Simulation summary

According to DFT-HSE06, CsCu2BiCl6 (R-3, rhombohedral) (uniaxial [0001] strain of -1%) has a calculated bandgap energy of 3.47 eV.

According to DFT-r2SCAN, PdAuSn4 (P4/mmm, tetragonal) has an a-axis lattice constant of 4.648 angstrom, a length of lattice vector c of 6.647 angstrom, a crystallographic density Dx of 8.998 g cm⁻³ and an average nearest-neighbour interatomic distance of 2.835 angstrom.

According to MACE-MPA-0 (machine-learned potential), Ti2Ni (I4/mmm, tetragonal) has a lowest Γ-point phonon frequency excluding acoustic modes (imaginary reported as negative) of 153.4 1/cm.

According to PET-OMat-S (machine-learned potential), Zr2VAl3 (R-3m, rhombohedral) (uniaxial [0001] strain of -2.4%) (remark: without LO-TO splitting) has a highest-frequency Γ mode without LO–TO splitting of 446 1/cm.

According to WC, Cd3ZnS4 (P-43m, cubic) has a volume per atom of 23.0 Å³/atom.

According to r2SCAN-L, BaAuAs (P-6m2) has a volume per atom of 27.8 Å³/atom.

According to EAM (force field), Pd2PtAu (P4/mmm, tetragonal) has a volume per atom of 15.3 Å³/atom.

At the DFT-HSE06 level, Mg4Cu4As3P (I4mm, tetragonal) (remark: doubtful) shows a calculated bandgap energy of 0.27 eV.

According to r2SCAN+D4, In2GaAlP4 (Cm, monoclinic) (-3.6% (100) biaxial strain) has a total (electronic + ionic) dielectric constant of 11.1.

According to r2SCAN+D3(BJ), CTe2 (Pa-3, cubic) has a lowest Γ-point phonon frequency excluding acoustic modes (imaginary reported as negative) of 17.93 1/cm.

According to DFT-r2SCAN, Nb2IrZn (P4/mmm, tetragonal) has a crystallographic density Dx of 11.54 g cm⁻³, an average nearest-neighbour interatomic distance of 2.793 angstrom, an a-axis lattice constant of 2.857 angstrom, a length of lattice vector c of 7.817 angstrom and an average Zn-site bond length (12 nearest neighbors) of 2.851 angstrom.

At the sX-LDA level, CsAlS2 (C2/c) (+0.8% uniaxial strain along [010]) shows a calculated minimum direct band gap of 3.834 eV.